crystal, symmetry, observed, functional, remark, result
SrSc₂Se₄, Pnma, -, r2SCAN+rVV10, -, shortest Sc–Se bond length 2.66 Å; shortest Sr–Se bond length 3.13 Å
ε-diiron carbide, P-31m, "Fe2C (phase not stated): formation enthalpy 20.6 kJ/mol, or 0.0712 eV/atom (298 K)", DFT-r2SCAN, -, ΔE_f 0.2 eV per atom
ScRuPdZn, Pmmm, -, DFT-r2SCAN, -, average imaginary part of the interband relative permittivity (800–2500 nm) 22
Remeika phase La₃Ir₄Sn₁₃, -, -, DFT-r2SCAN, -, volume per atom 24 A^3/atom
CsTmCdTe₃, Cmcm, -, r2SCAN+rVV10, -, B/G 1.49; longitudinal speed of sound 2.66 km/s; sound velocity v_T (shear mode) 1.58 km/s; v_m 1.75 km/s; θ_D 158 K; minimum lattice thermal conductivity κ_min 0.30 W/m·K
C₄H₁₀CuIN₂, C2/m, -, r2SCAN+rVV10, -, shortest N–H bond length 1.02 Å; shortest H–C bond length 1.09 Å; shortest N–Cu bond length 2.10 Å; shortest Cu–I bond length 2.63 Å
Ti₃CuN, Cmcm, -, DFT-r2SCAN, -, volume per atom 13 A^3/atom
Mg₂Au₂Zn, Immm, -, DFT-r2SCAN, -, volume per atom 18 A^3/atom
Ba3Sc2HfO9, P-3m1, -, DFT-r2SCAN, -, Ba 5d PDOS at E_F (states/eV/Ba atom) 0.047; Sc 3d PDOS at E_F (states/eV/Sc atom) 0.033; Hf 5d PDOS at E_F (states/eV/Hf atom) 0.025; O 2p PDOS at E_F (states/eV/O atom) 0.76
SrLaRu₂Ge₂, P4mm, -, DFT-r2SCAN, -, volume per atom 23 A^3/atom
RbBiCr4O14, P21/c, -, DFT-r2SCAN, -, ΔE_f -1.8 eV per atom
Gd2Mo2C3, C2/m, -, DFT-r2SCAN, -, ΔE_f -0.4 eV per atom
SmCuS₂, P2₁/c, -, DFT-HSE06, 4f levels left out, theoretical band-gap energy 2.1 eV
sodium tetracyanoborate, Fd-3m, -, r2SCAN shifted to the HSE06 gap, -, long-wavelength refractive index 1.45; electronic dielectric constant 2.11; index of refraction n for 589 nm light 1.47; Abbe number 46; direct-transition absorption onset at α = 1 × 10⁴ cm⁻¹ 8.22 eV; theoretical offset of the absorption onset above the band gap 0.01 eV
Sr2ScAlTe5, Cmc21, -, DFT-HSE06, -, theoretical E_g^dir 1.78 eV; theoretical E_g^SOC 1.42 eV; theoretical SOC-corrected minimum direct gap 1.54 eV
Li₂RaMnV₂O₈, P-3, -, r2SCAN+U, -, largest sphere-integrated spin magnetic moment 4.24 μ_B
TaWC, P3m1, -, DFT-r2SCAN, -, mean net atomic charge of Ta from Bader analysis 1.30 e; mean net atomic charge of W from Bader analysis 0.54 e; mean net atomic charge of C from Bader analysis -1.83 e
K2Zn2AsP, P-6m2, -, DFT-HSE06, -, theoretical E_g^dir 1.39 eV; theoretical E_g^SOC 1.30 eV
TiMnCo, Imma, -, DFT-r2SCAN, -, saturation magnetization 0.87 T; Fermi-level spin polarization -7 %
Mo₂Rh₅Pt, Amm2, -, DFT-r2SCAN, -, mean net atomic charge of Mo from Bader analysis 1.07 e; mean net atomic charge of Rh from Bader analysis -0.29 e; mean net atomic charge of Pt from Bader analysis -0.68 e
Ca₂PdPt₃Al₄, P-4m2, -, DFT-r2SCAN, -, "4d-projected electron count per Pd site in the occupied bands 9.4; palladium 4d band centre (filled states only, Fermi level at zero) -3.77 eV; 5d-projected electron count per Pt site in the occupied bands 9.2; platinum 5d band centre (filled states only, Fermi level at zero) -3.96 eV; 3p-projected electron count per Al site in the occupied bands 2.3; aluminum 3p band centre (filled states only, Fermi level at zero) -3.44 eV"
HgInSeCl, P3m1, -, r2SCAN+rVV10, -, electric field gradient V_zz at Cl 19.5 ×10²¹ V/m²; quadrupole asymmetry parameter for chlorine 0.00; Cl quadrupolar coupling magnitude 38.4 MHz; maximum chlorine nuclear quadrupole resonance (NQR) frequency 19.2 MHz
Sc₄Rh₃Ag, P4/mmm, -, DFT-r2SCAN, -, theoretical band-gap energy 0.0 eV
Ni₃Pd₂, R-3m, -, DFT-r2SCAN, -, C11 315 GPa; C12 139 GPa; C13 112 GPa; C33 325 GPa; C44 69.5 GPa; C14 -29.2 GPa